Calculated properties

[DFT-HSE06] BiAg5Te6 (C2/m), Te_Ag⁰ (site 1 of 3), periodic cell with 36 atoms: density of states within about 0.4 eV of the Fermi energy = 0.455 states/eV per atom
[DFT-PBEsol] TiRu5Al4 (P4/mmm): min. optical phonon freq. at Γ (imag. as negative) = 79.66 cm-1
[DFT (LDA)] Ga3In3As2Sb4 (P3m1), Va_In⁰ (site 1 of 3), 36-atom host supercell, chemical potentials taken from the elemental phases (remark: doubtful: it includes the strain energy of another functional's geometry): energy of formation = 1.9 eV
[DFT-PBEsol] Be2Ge2PAs3 (C2): shear modulus (VRH average) = 56.29 GPa, Young's modulus (Voigt–Reuss–Hill average) = 136.4 GPa, Poisson's ratio from the Hill-averaged bulk and shear moduli = 0.211